Zr5Sn3P [P63/mcm], r2SCAN structure | PBEsol | ⟨v$_F$⟩: 3.51 ×10⁵ m/s
non-crystalline Hf$_2$Si$_2$O$_5$N$_2$, reaction Si-O + H2O → Si-OH + H-O of one molecule with one Si-O bond, at one 1.64 Å bond picked for a low transition state, with the attacked Si bonded to 3 O and 1 N, and the leaving O to 1 Si and 2 Hf at angles of 90° and 138° to the bond | rev-vdW-DF2 on r2SCAN+rVV10 geometries (remark: not checked against measurements; a learned potential made the glass; other bonds change too; the search is unsure in glasses with a metal) | initial-state energy (molecule next to the bond) referenced to the free gas and the bare glass: -0.77 eV
(Zn, Ge)-codoped w-GaN with Zn on 4.17% and Ge on 4.17% of cation sites, stress-free, one quasi-random Ga44Zn2Ge2N48 cell | HSE06 (remark: not checked against measurements) | c-axis longitudinal acoustic velocity with piezoelectric stiffening: 8.12 km s⁻¹
rocksalt CaO, stress-free, space group Fm-3m, pseudocubic axes a ≤ b ≤ c | r2SCAN+rVV10 (remark: not checked against measurements; from finite fields, so perhaps 2-3% low) | high-frequency dielectric constant along a: 3.51 | optical dielectric constant along the b axis: 3.51 | optical permittivity ε$_∞$ along c: 3.51
gaseous Rh(NH2)3⁺, doublet, cation of: triamidorhodium | ωB97X-D3(BJ) | central atom–ligand distance d(Rh–N): 1.820 Å | bond angle ∠(N–Rh–N): 120 deg
the reaction IrI2* → IrI* + I* on Ir(111) | harmonic transition-state theory on rev-vdW-DF2 (remark: this method missed its lab check on barriers) | log10 of the forward rate coefficient in s⁻¹ at 200 °C: 9.3 | log10 of the forward rate coefficient in s⁻¹ at 300 °C: 9.8 | log10 of the forward rate coefficient in s⁻¹ at 400 °C: 10.2 | log10 k$_b$ (s⁻¹ per site, unit coverages) at 300 °C: 9.2
β-Si$_3$N$_4$ (0001) surface without adsorbates, Cl atom (bonded to Hf, and to Si of the surface; one of 3 alike) of intact adsorbed HfCl4, coverage 0.67 per nm² | r2SCAN on r2SCAN+rVV10 geometries (remark: the surface is metastable, as it has a lower form; partly dissociated, with a bond stretched by over 18%) | initial-state Bader charge of Cl (no core hole): -0.73 e | q$_{Bader}$(Cl) with the core hole (hole charge included): -0.02 e | increase in the adsorbate's Bader electron population with the core hole (an overestimate of the charge transfer): 0.26
W grown pseudomorphically on Pd(100) | r2SCAN+rVV10 | ε$_∥$ vs. own bcc (100) (+ tensile, − compressive): -13.0 % | pseudomorphic biaxial strain against an fcc (100) layer at unchanged atomic volume (positive if stretched): -2.3 %
the gas-phase ligand exchange SiHCl3 + Zn(C2H5)2 → SiHCl2CH2CH3 + Zn(C2H5)Cl | transition-state theory with Eckart tunneling on ωB97M-V//ωB97X-D3(BJ) (remark: not checked against measurements) | log10 of the bimolecular rate constant in cm³/(molecule·s) at 100 °C (high-pressure limit): -25.5 | log10 of the bimolecular rate constant in cm³/(molecule·s) at 200 °C (high-pressure limit): -23.4 | log10 of the bimolecular rate constant in cm³/(molecule·s) at 300 °C (high-pressure limit): -22.0 | log10 of the bimolecular rate constant in cm³/(molecule·s) at 400 °C (high-pressure limit): -21.0
gaseous MoCl2Br3⁺, singlet, cation of: tribromodichloromolybdenum | ωB97X-D3(BJ) (remark: a ground state's spin is unsure) | ZPE correction: 0.165 eV | lowest normal-mode frequency (harmonic): 12 cm-1 | maximum harmonic wavenumber ν̃_max: 458 cm-1
gas-phase oxidative addition IrCp(CO) + CH4 → IrH(CH3)Cp(CO) | ωB97M-V//ωB97X-D3(BJ) | Eckart tunneling correction factor at 100 °C for the highest transition state on the triplet path: 1.8 | Eckart tunneling correction factor at 200 °C for the highest transition state on the triplet path: 1.4 | Eckart tunneling correction factor at 300 °C for the highest transition state on the triplet path: 1.3 | Eckart tunneling correction factor at 400 °C for the highest transition state on the triplet path: 1.2
gas-phase dissociative ionization e⁻ + Zn(OH)(dmap) → Zn(dmap) + OH⁺ + 2 e⁻, dmap: 1-dimethylamino-2-propoxo | ωB97M-V//ωB97X-D3(BJ) (remark: not checked against measurements) | minimum energy thermochemically required for the reaction at 0 K: 17.31 eV
gas-phase reaction WF6 + Si(NH2)4 → W(NHSi(NH2)3)F5 + HF, second reactant: a molecular model of an amino group; surface modeled: silicon nitride | PW6B95-D3(BJ)//ωB97X-D3(BJ) (remark: not checked against measurements; another of the model's groups binds in the highest saddle, which may lie too low) | enthalpy of activation at 298 K (singlet pathway, from separated reactants): 51.8 kJ/mol
monoclinic hafnium dioxide [P2$_1$/c], O-site vacancy complexed with a F atom occupying an O lattice site, charge -2, spin 1/2, on the O site with 4 Hf at a mean 2.20 Å and the O site with 3 Hf at a mean 2.08 Å, about C1 symmetry, nucleus: F with 3 Hf at 2.11 to 2.25 Å, part of the defect, 3.77 Å from the atom with the most spin | PBEsol on HSE06 geometries (remark: in a test radical the isotropic part was over 25% off the all-electron value) | Fermi contact hyperfine constant for ¹⁹F: 5.38 MHz | axial component b of the fluorine-19 hyperfine interaction (A∥ = a$_{iso}$ + 2b): -0.97 MHz
a-InZnO (In:Zn = 1:2), O atom (neighbours Zn at 1.93 Å (which has 5 O), Zn at 2.00 Å (4 O), Zn at 2.03 Å (4 O), In at 2.18 Å (4 O); 3.02 Å from the defect) at an O vacancy (charge +1; the missing O was bonded to 1 In and 2 Zn; nearest metals Zn at 1.9 Å, In at 2.0 Å, Zn at 2.9 Å, Zn at 3.3 Å and Zn at 3.4 Å) | LAK on r2SCAN geometries (remark: a learned potential made the glass; it may ionize in a larger cell; this form is never the stable one in HSE06) | integrated s spin density within the atom's PAW sphere: 0.007 electrons | atomic p spin population (PAW sphere): 0.068 electrons
the gas-phase dissociation Si(OH)2(OMe) → Si(OH)2 + OCH3 | PBE0-D3(BJ)//ωB97X-D3(BJ) (remark: not checked against measurements) | dissociation energy at 0 K: 2.81 eV
gas-phase dissociative electron attachment e⁻ + tBuI → tBu⁻ + I, parent molecule: tert-butyl iodide | r2SCAN-D4//ωB97X-D3(BJ) (remark: not checked against measurements) | minimum energy thermochemically required for the reaction at 0 K: 2.30 eV
CH$_3$CH(CH$_3$)O* decomposition to CH$_3$C(CH$_3$)O* + H* on the Si termination of C49-TiSi$_2$(021) in the a < c < b cell setting | optB88-vdW//rev-vdW-DF2 (remark: not checked against measurements; the surface itself rearranges) | reaction energy with each species adsorbed separately: 0.53 eV
amorphous SiO2 with 4.1 OH per nm², reaction [C2H2N3]* + Mo(CO)6 → [C2H2N3]Mo(CO)5* + CO at a full inhibitor layer of 1,2,4-triazole (bound by triazole + OH* → C2H2N3* + H2O; 3.4 per nm²), 1.45 nm² cell, gas at 10 Pa | transition-state theory on rev-vdW-DF2//r2SCAN+rVV10 (remark: not checked against measurements; an unconfirmed saddle; one patch of a glass that a learned potential made; the slab has a lower form; with estimated vibrations) | log10(r$_{net}$ / s⁻¹) per site at 150 °C, competing reactions neglected: -10.9 | log10(r$_{net}$ / s⁻¹) per site at 250 °C, competing reactions neglected: -8.7 | log10(r$_{net}$ / s⁻¹) per site at 350 °C, competing reactions neglected: -7.2
CoSi$_2$ (cobalt disilicide), (113) surface plane, fluorite structure, unreconstructed, terrace ending in a whole Si-Co-Si layer, vicinal to (111), third lowest-energy edge termination in PBEsol at midway chemical potentials, whose least coordinated atom is Co with 4 neighbours, with 1 fewer Si atom per period than the crystal and its terraces would have | PBEsol (remark: not checked against measurements) | vacuum work function: 4.17 eV
Heusler LiAg2In [Fm-3m] | r2SCAN + Boltzmann transport (remark: this method missed its lab check) | phonon-limited electron mean free path at 295 K, calculated as ρλ divided by the phonon-limited resistivity: 13.0 nm | current-weighted average mean free path of electrons at 295 K: 13.6 nm
an adlayer of atomic C on Si-terminated MnP-type RhSi(011) (axes b < a < c), 1.58 nm² cell | r2SCAN+rVV10//rev-vdW-DF2 (remark: not checked against measurements; the surface itself rearranges; lies above a mixture of thinner and denser layers in rev-vdW-DF2) | E$_f$ per adsorbate at 5.1 nm⁻² (average, referenced to CH$_4$(g) and H$_2$(g)): 3.17 eV | E$_f$ per adsorbate at 7.6 nm⁻² (average, referenced to CH$_4$(g) and H$_2$(g)): 3.22 eV
P-doped Σ5 (210)[001] symmetric tilt grain boundary of bcc Mo, one solute atom per 0.89 nm² | r²SCAN (remark: only its sign was checked against measurements) | change in ideal work of separation per segregant atom, Rice-Wang thermodynamic model, segregant remaining at its as-fractured site (negative if embrittling): -0.64 eV | change in work of separation per unit area (solute left in its as-cleaved position): -0.12 J/m²
gas-phase reaction RuF5 → RuF4 + F | a collision-limit estimate on r2SCAN-D4//PBE0-D3(BJ) with Lindemann falloff (remark: not checked against measurements) | decadic logarithm of the maximum rate coefficient in s⁻¹ at 300 °C in 100 Pa of N$_2$: -10.0
amorphous In-Ga-Zn oxide (In:Ga:Zn = 1:3:6), O atom (neighbours Ga at 1.85 Å (which has 4 O), Zn at 2.02 Å (4 O), In at 2.23 Å (5 O); 2.41 Å from the defect) at an O vacancy (charge +1; the missing O was bonded to 1 In, 2 Ga and 1 Zn; nearest metals Ga at 1.7 Å, Zn at 1.9 Å, In at 2.5 Å, Ga at 2.7 Å and Ga at 3.0 Å) | r²SCAN (remark: not checked against measurements; a learned potential made the glass; it may ionize in a larger cell; this form is never the stable one in HSE06) | contact hyperfine parameter for O-17: -54.3 MHz | ¹⁷O hyperfine principal value (smallest in magnitude): -50.2 MHz | oxygen-17 principal hyperfine parameter A of intermediate magnitude: -50.7 MHz | ¹⁷O hyperfine principal value (largest in magnitude): -62.0 MHz
the aqueous cleavage of the Si-O bond of Si(OH)2F-OH by HF2⁻, 3 further explicit waters, etchant at 1 mol/L, associative path | ωB97M-V/C-PCM//B3LYP-D4 (remark: this method missed its lab check; the change with temperature is unreliable) | log10 of the reaction rate per bond in 1/s from the Eyring equation at 80 °C with 1 M etchant: 6.5
gas-phase ion-pair formation e⁻ + Zn(allyl) → Zn⁺ + allyl⁻ + e⁻ | B2GP-PLYP-D3(BJ)//ωB97X-D3(BJ) (remark: not checked against measurements) | minimum energy thermochemically required for the reaction at 0 K: 8.91 eV
O-deficient, Sc-doped monoclinic HfO$_2$ (P21/c), 6.25% of cation sites holding Sc and 1.56% of O sites empty for charge neutrality, clamped to the polar phase's (111) plane at -2% biaxial strain, in its own lowest orientation, one quasi-random Hf30Sc2O63 cell | r2SCAN+rVV10 (remark: the monoclinic phase is strongly distorted) | average QTAIM atomic charge of Sc: 2.11 e | average QTAIM atomic charge of Hf: 2.72 e | average QTAIM atomic charge of O: -1.36 e
interstitial H near the a-HfO$_2$/a-InGa$_3$Zn$_2$O$_8$ interface, 4.9 Å into the amorphous InGa3Zn2O8 from interface 1, bonded to 1 O at charge +1, bonded to 1 Ga + 1 Zn at charge -1 | HSE06 (remark: one site in one model; a metastable level; a charge may be bound only by the small cell; this method missed its lab check) | E$_t$ − E$_v$ (0/-1), a-InGa$_3$Zn$_2$O$_8$: 1.50 eV | separation between the amorphous InGa$_3$Zn$_2$O$_8$ conduction-band edge and the 0/-1 trap level, E$_C$ − E$_t$: 1.36 eV | E$_t$ − E$_v$ (0/-1), a-HfO$_2$: 1.09 eV | separation between the amorphous HfO$_2$ conduction-band edge and the 0/-1 trap level, E$_C$ − E$_t$: 4.47 eV
the reaction Ni(Me-amd)* → Ni* + Me-amd* on Al/Ni-terminated NiAl(110), Me-amd: N,N'-dimethylacetamidinate | harmonic transition-state theory on rev-vdW-DF2 (remark: this method missed its lab check on barriers; the saddle has no imaginary mode on a rigid slab) | log10 of the forward rate coefficient in s⁻¹ at 200 °C: 7.7 | log10 of the forward rate coefficient in s⁻¹ at 300 °C: 8.4 | log10 of the forward rate coefficient in s⁻¹ at 400 °C: 9.0 | log10 k$_b$ (s⁻¹ per site, unit coverages) at 300 °C: 10.2
amorphous InGaZnO$_4$ with 6.9 OH/nm², reaction HfCl4 → HfCl3* + Cl* at a full inhibitor layer of (dimethylamino)trimethylsilane (bound by SiMe3(NMe2) + H* → SiC3H9* + C2H7N; 3.4 per nm²), 1.16 nm² cell, gas at 10 Pa | transition-state theory on rev-vdW-DF2//r2SCAN+rVV10 (remark: not checked against measurements; from a constrained structure, not a true saddle; one patch of a glass that a learned potential made; the product can fall back, so it assumes a further step that takes 1 s; the slab has a lower form; with estimated vibrations) | log10(r$_{net}$ / s⁻¹) per site at 150 °C, competing reactions neglected: -25.5 | log10(r$_{net}$ / s⁻¹) per site at 250 °C, competing reactions neglected: -23.3 | log10(r$_{net}$ / s⁻¹) per site at 350 °C, competing reactions neglected: -21.8
a-HfO$_2$/a-In$_2$O$_3$ stack, In atom (bonded to 4 O at 2.06 to 2.16 Å; 0.9 Å into the amorphous HfO2 from the interface) in a stack | HSE06 (remark: one small model of the interface) | In IAO charge (ground state): 1.22 e